DFT results

r2SCAN+rVV10 gives Na8SnSb4 in Fd-3m a bulk modulus B of 22 GPa. DFT (r2SCAN) gives Sc$_2$ZnN in P6$_3$/mmc a mean atomic volume of 15.8 A^3/atom. RPBE predicts that ScMg$_2$Ni (001) in Cmcm (slab: large) has a RPBE adsorption energy of S of -2.59 eV. DFT (r2SCAN) gives Mg2VO4 in I41/amd a D$_{calc}$ of 3.77 g/cm3, an E$_{compound}$ − E$_{competing}$ phases of 45 meV per atom and a cohesive energy of the solid of 5.59 eV atom⁻¹. Measurements on Mg2VO4 (spinel, Fd-3m) find a density of 3.66 g/cm³ (X-ray density). DFT (r2SCAN) predicts that the (103) surface of defect chalcopyrite HgGa2S4 in I-4 has a γ$_{surf}$ of 0.54 J m⁻². DFT (r2SCAN) predicts that YV$_3$O$_9$ in C2/c has a mean atomic volume of 18.3 A^3/atom. derived from HSE06, and from the study of doping limits (r2SCAN, against HSE06's band edges) gives GaAlP$_2$ in P$\bar{4}$m2 an energy difference between the n-type and p-type doping limits of 3.04 eV. HSE06+D3 gives Pt4Te3I4 in P-1 a calculated minimum direct band gap of 1.12 eV, a calculated band gap in the presence of spin-orbit coupling of 0.92 eV, a D$_{calc}$ of 8.86 g/cm3 and an E$_{compound}$ − E$_{competing}$ phases of 69 meV per atom. HSE06+D3 gives CdBe$_4$Te$_5$ in I$\bar{4}$m2 a calculated minimum direct band gap of 2.33 eV, a calculated band gap in the presence of spin-orbit coupling of 2.05 eV, a D$_{calc}$ of 5.57 g/cm3 and an E$_{compound}$ − E$_{competing}$ phases of 37 meV per atom. PBE0 gives CoRh2O4 in Fd-3m a net magnetization of 0.00 Bohr magnetons per atom. DFT (r2SCAN) gives interstitial C in cubic NiP2 in Pa-3 a change in cell volume induced by one extra carbon atom of 11.4 Å3 and a total magnetic moment of the cell with one extra C atom relative to the pristine cell of 0.00 μB. r2SCAN+rVV10 predicts that the (100) surface of La3Pd4Al7 in C2/m has a γ$_{surf}$ of 1.33 J m⁻². DFT (r2SCAN) gives V$_8$NH$_2$ (100) in C2/m a γ$_{surf}$ of 2.58 J m⁻². r2SCAN+rVV10 predicts that HgGa$_4$Sb$_4$Te in R3m has a mean atomic volume of 29.6 A^3/atom. DFT (r2SCAN) predicts that ZrSnO$_4$ in P2/c has a shallow-donor binding energy in the hydrogenic effective-mass approximation of 58.2 meV, a donor Bohr radius of 6.7 Å and an effective static dielectric constant seen by a point charge of 18.1. hybrid DFT (HSE06) gives AcAlO3 in Pm-3m a HSE06 Fermi surface complexity factor for electrons of 2, a smallest principal electron effective mass (HSE06) of 0.43 m₀, a maximum eigenvalue of the electron effective mass tensor at the HSE06 level of 0.43 m₀, a HSE06 minimum direct CB1–CB2 splitting near the CBM of 0.00 eV, an assured N$_v$*K* for electrons (HSE06) of 2 and an assured electron DOS mass m$_{de}$ calculated with the HSE06 hybrid functional of 0.68 m₀. r2SCANh predicts that YBi$_2$TaO$_7$ in Imma has a calculated minimum direct band gap of 3.47 eV, a calculated band gap in the presence of spin-orbit coupling of 2.71 eV, a D$_{calc}$ of 8.49 g/cm3 and an E$_{compound}$ − E$_{competing}$ phases of 85 meV per atom. DFT (r2SCAN) predicts that Sr$_2$CeNb$_2$N$_6$ in I4/mmm has a D$_{calc}$ of 5.92 g/cm3, an E$_{compound}$ − E$_{competing}$ phases of -80 meV per atom and a cohesive energy of the solid of 5.92 eV atom⁻¹. DFT (r2SCAN) predicts that Fe in an interstitial position in bixbyite indium oxide in Ia$\bar{3}$ has a change in cell volume induced by one extra iron atom of 20.1 Å3 and a total magnetic moment of the cell with one extra Fe atom relative to the pristine cell of 4 μB. r2SCANh predicts that Ag$_8$Ga$_7$SbO$_{16}$ in P1 has an enthalpy of formation of -1.29 eV atom⁻¹. DFT (r2SCAN) predicts that Ti$_2$Nb$_2$GaC$_3$ in P6$_3$/mmc has a net magnetization of 0.00 Bohr magnetons per atom. r2SCAN, against HSE06's band edges gives Sn on P's site in BeSnP2 in I-42d a donor depth below E$_c$ of 1.25 eV, an acceptor ionization energy of 0.90 eV and a deepest defect transition level, from the nearer of the VBM and CBM of 0.74 eV. DFT (r2SCAN) gives a neutral O vacancy defect in barium nickel tungstate in Fm$\bar{3}$m (O-rich conditions) an energy of formation of 5.53 eV. r2SCAN+rVV10 gives MgZr$_3$N$_4$ in I4/mmm a bulk modulus B of 244 GPa.